Simulation summary

TASK run on SrPbSe₂ [P4/mmm] finished: calculated widest gap near the Fermi level = 1.892 eV, calculated gap between filled and empty levels = 1.892 eV